DFT results

[HSE06+D3(BJ)] Ga₄TeSe₃ (space group P2₁/m), neutral Se(Ga) defect (site 1 of 4), 32-atom cell, from the pure elements (remark: doubtful: it includes the strain energy of another functional's geometry): formation enthalpy = 2.44 eV
[r²SCAN] V₅GaB₂ (space group I4/mcm), neutral Vac(B) defect, 32-atom cell, from the pure elements: formation enthalpy = 3.60 eV
[r²SCAN] RuTlOCl₄, neutral V(Ru) defect in a sheet, 28-atom cell, from the pure elements: formation enthalpy = 5.58 eV
[LDA] Sn₇ZnO₈ (space group Amm2), neutral V(Sn) defect (site 1 of 5), 32-atom cell, from the pure elements (remark: doubtful: it includes the strain energy of another functional's geometry): formation enthalpy = 2.24 eV